Simulation summary

tetragonal InMg [P4/mmm]
functional: PBEsol+SOC
D(E) averaged from about 0.2 eV below to about 0.2 eV above EF: 0.398 states/eV per atom

monoclinic V5Ni [P2/m], biaxially strained by +1.5% in the (001) plane
functional: HSE
D(E) averaged from about 0.2 eV below to about 0.2 eV above EF: 0.840 states/eV per atom
E_strain: 3.075 meV atom⁻¹
mean in-plane stress (negative in compression): 2.237 GPa

Hf2CuGe [P4/mmm]
functional: DFT-LDA
D(E) averaged from about 0.2 eV below to about 0.2 eV above EF: 0.663 states/eV per atom
mean Fermi velocity ⟨vF⟩: 3.572 10⁵ m/s

rhombohedral GeSbTe3 [R3m], -1.6% uniaxial deformation along [1-100]
functional: r²SCAN+rVV10
D(E) averaged from about 0.2 eV below to about 0.2 eV above EF: 0.444 states/eV per atom
E_strain: 1.408 meV atom⁻¹
uniaxial stress (tension positive): -0.878 GPa

trigonal Ce2O2Te [P-3m1]
functional: GGA-PBEsol
D(E) averaged from about 0.2 eV below to about 0.2 eV above EF: 2.292 states/eV per atom
near-EF spin polarization: 90.71 %
largest local magnetic moment (spin contribution): 0.855 μ_B
arithmetic mean of the Voigt and Reuss shear moduli: 53.42 GPa
VRH Young's modulus: 134.6 GPa
stiffness matrix element C11: 158.1 GPa

tetragonal TaPbP [P4/nmm]
functional: r²SCAN+SOC
D(E) averaged from about 0.2 eV below to about 0.2 eV above EF: 0.406 states/eV per atom

NiAuIn4 [P4/mmm]
functional: HSEsol+SOC
D(E) averaged from about 0.2 eV below to about 0.2 eV above EF: 0.294 states/eV per atom

tetragonal CrFeIr2 [I-4m2]
functional: vdW-DF-cx+SOC
D(E) averaged from about 0.2 eV below to about 0.2 eV above EF: 1.319 states/eV per atom
largest local magnetic moment (spin contribution): 0.914 μ_B
max. abs. orbital moment on a single atom: 0.108 μ_B

tetragonal Ba5In [P4/mmm], biaxially strained by +1.2% in the (100) plane
functional: r²SCAN
D(E) averaged from about 0.2 eV below to about 0.2 eV above EF: 1.426 states/eV per atom
E_strain: 1.173 meV atom⁻¹
mean in-plane stress (negative in compression): 0.291 GPa

tetragonal TaAuAl [P4/nmm]
functional: r²SCAN+SOC
D(E) averaged from about 0.2 eV below to about 0.2 eV above EF: 0.444 states/eV per atom

tetragonal TiCuZn [P4mm]
functional: GGA-PBEsol
D(E) averaged from about 0.2 eV below to about 0.2 eV above EF: 0.903 states/eV per atom
arithmetic mean of the Voigt and Reuss shear moduli: 37.13 GPa
VRH Young's modulus: 101.5 GPa
stiffness matrix element C11: 136.9 GPa
stiffness matrix element C12: 121.2 GPa
stiffness matrix element C13: 119.4 GPa

tetragonal TiRh4 [I4/m]
functional: HSEsol
D(E) averaged from about 0.2 eV below to about 0.2 eV above EF: 0.444 states/eV per atom

tetragonal Ba2CuO2F2 [I4/mmm], under +5.4% shear between [110] and [001]
functional: optB88-vdW
D(E) averaged from about 0.2 eV below to about 0.2 eV above EF: 0.107 states/eV per atom

tetragonal Ru2Rh [I4/mmm]
functional: HSE
D(E) averaged from about 0.2 eV below to about 0.2 eV above EF: 0.690 states/eV per atom
mean Fermi velocity ⟨vF⟩: 7.194 10⁵ m/s

ZnSiAs2 [R3m], at 6 GPa
functional: MGGAC
D(E) averaged from about 0.2 eV below to about 0.2 eV above EF: 0.046 states/eV per atom

orthorhombic Hg4Al [Immm]
functional: optB88-vdW
D(E) averaged from about 0.2 eV below to about 0.2 eV above EF: 0.300 states/eV per atom

hexagonal Mg4Pd2GaAl [P-6m2]
functional: r²SCAN
D(E) averaged from about 0.2 eV below to about 0.2 eV above EF: 0.293 states/eV per atom

Hf2WRu [P4/mmm]
functional: HISS
D(E) averaged from about 0.2 eV below to about 0.2 eV above EF: 0.637 states/eV per atom
mean Fermi velocity ⟨vF⟩: 6.137 10⁵ m/s

cubic Zr3SnH [Pm-3m], using the Ti3SnH cell parameters
functional: optB88-vdW
D(E) averaged from about 0.2 eV below to about 0.2 eV above EF: 0.957 states/eV per atom

tetragonal MgAl8 [I4/mmm]
functional: HSE
remark: doubtful
D(E) averaged from about 0.2 eV below to about 0.2 eV above EF: 0.319 states/eV per atom

hexagonal AlZr3 [P-6m2], using the MgZr3 cell parameters
functional: MS-PBEl
D(E) averaged from about 0.2 eV below to about 0.2 eV above EF: 1.198 states/eV per atom
mean Fermi velocity ⟨vF⟩: 2.551 10⁵ m/s

orthorhombic Re5Ga [Cmmm], biaxially strained by -1.5% in the (100) plane
functional: MS-PBEl
D(E) averaged from about 0.2 eV below to about 0.2 eV above EF: 0.928 states/eV per atom

orthorhombic PdNiGeSi [Pmc21]
functional: OFR2
D(E) averaged from about 0.2 eV below to about 0.2 eV above EF: 0.281 states/eV per atom

hexagonal ZrO, +0.8% uniaxial deformation along [1-100]
functional: DFT-LDA
D(E) averaged from about 0.2 eV below to about 0.2 eV above EF: 0.062 states/eV per atom